With r2SCAN+U+rVV10, we obtain for CoTl₃Br₅ (I4/mcm) a mean local plus induced spin moment per Co atom of 3 μ_B.

With r²SCAN, we obtain for NiSr₂AsO₆ (Fm3̄m) a mean local plus induced spin moment per Ni atom of 2.99 μ_B.

With r2SCAN+rVV10, we obtain for Ag3TcCl7 (Cm) a mean local plus induced spin moment per Tc atom of 3 μ_B.

With r2SCAN+U, we obtain for CoCdP₂O₇ (P1) a mean local plus induced spin moment per Co atom of 3 μ_B.

Calculations on Al₃RuZr₂ (P6₃/mmc) with r²SCAN yield a mean local plus induced spin moment per Zr atom of 0.25 μ_B.

With r2SCAN+U, we obtain for CrMgF₅ (P2₁/c) a mean local plus induced spin moment per Cr atom of 3 μ_B.

With r²SCAN, we obtain for Zr2CoBi (P21/m) a mean local plus induced spin moment per Co atom of 0.74 μ_B.

With r²SCAN, we obtain for VCuSn4 (P4/mcc) (remark: With all its spins parallel, the crystal lies 46 meV per spin above this order in r2SCAN, which is far less than in the model. So its spins don't follow the model, and none of these values can be relied on) a mean local plus induced spin moment per V atom of 1.68 μ_B.

Calculations on VGa₂FeO₆ (C2/c) with r2SCAN+U yield a mean local plus induced spin moment per Fe atom of 4 μ_B and a mean local plus induced spin moment per V atom of 1 μ_B.

Calculations on Ge₂VF₈ (P1̄) with r2SCAN+U+rVV10 yield a mean local plus induced spin moment per V atom of 1 μ_B.

With r²SCAN, we obtain for IrRhVTa (I4̄m2) a mean local plus induced spin moment per V atom of 1.7 μ_B.

With r2SCAN+U+rVV10, we obtain for NiCo2O6 (Cmce) a mean local plus induced spin moment per Co atom of 1 μ_B.

With r2SCAN+U+rVV10, we obtain for CrF₅ (chromium pentafluoride) (P2₁2₁2₁) a mean local plus induced spin moment per Cr atom of 1 μ_B.

Calculations on KOsONCl5 (P21/m) with r2SCAN+rVV10 yield a mean local plus induced spin moment per Os atom of 1 μ_B.

With r²SCAN, we obtain for CuTi₂O₁₀P₂ (P2₁/c) a mean local plus induced spin moment per Cu atom of 1 μ_B.

With r²SCAN, we obtain for GaIn₂CoLa₆ (R3̄) a mean local plus induced spin moment per Co atom of 1.33 μ_B.

Calculations on MgMnGa4Se8 (P-4) with r2SCAN+rVV10 yield a mean local plus induced spin moment per Mn atom of 5 μ_B.

With r²SCAN, we obtain for RuCuSr₂O₆ (I4/m) a mean local plus induced spin moment per Cu atom of 1.04 μ_B and a mean local plus induced spin moment per Ru atom of 2.03 μ_B.

With r2SCAN+U+rVV10, we obtain for CrI3 (R-3) a mean local plus induced spin moment per Cr atom of 3 μ_B.

Calculations on RuRhLa₂O₈ (P1̄) with r²SCAN yield a mean local plus induced spin moment per Rh atom of 2 μ_B and a mean local plus induced spin moment per Ru atom of 2.9 μ_B.

With r2SCAN+U, we obtain for RhNiF₄ (P1̄) a mean local plus induced spin moment per Ni atom of 2 μ_B.

Calculations on MoNbPaO₆ (P3̄1c) with r²SCAN yield a mean local plus induced spin moment per Nb atom of 0.95 μ_B and a mean local plus induced spin moment per Mo atom of 2.85 μ_B.

Calculations on NbCaSi₂O₇ (C2) with r²SCAN yield a mean local plus induced spin moment per Nb atom of 1 μ_B.

With r²SCAN, we obtain for VMnKS₃ (Cmcm) (remark: With all its spins parallel, the crystal lies 169 meV per spin above this order in r2SCAN, which is far more than in the model. So its spins don't follow the model, and none of these values can be relied on) a mean local plus induced spin moment per Mn atom of 4.36 μ_B and a mean local plus induced spin moment per V atom of 1.98 μ_B.